Simulation summary

Calculations on Nb3Ag (C2/m) with r2SCAN yield a ρ_calc of 8.98 g/cm3, a ΔE vs. competing phases of 18 meV/atom, a cohesive energy of the solid of 5.52 eV/atom and a Fermi-level density of states of 1.10 per eV per atom.
Calculations on the (0001) surface plane of Hf2Al3C4 (P63/mmc) with RPBE (remark: on the Al side of (0001), next to Al and C) yield a RPBE energy barrier for dissociative chemisorption of N2(g) of 1.95 eV and a transition-state energy E_TS for dissociative adsorption of N2 with the RPBE functional of 1.95 eV.
With r²SCAN+U, we obtain for FeTiTaO6 (Ima2) a formation enthalpy of -2.76 eV/atom.
With HSE06, we obtain for Cu2RhGeSe4 (I-42m) a calculated bandgap energy of 0.74 eV.
With r²SCAN+rVV10, we obtain for CsSc6Zr3Te12 (P-62m) a net magnetization of 0.00 Bohr magnetons per atom.
Calculations on the (110) surface plane of Cu3Be2Ga3Te8 (P-4) with r²SCAN+rVV10 yield a surface energy per unit area of 0.51 J/m2.
Calculations on LaPd2 (Fd-3m) with r2SCAN yield a net magnetization of 0.00 Bohr magnetons per atom.
With r²SCAN+U+rVV10, we obtain for Co9Ti3Si16B2O50 (P-1) a bulk modulus of 83 GPa.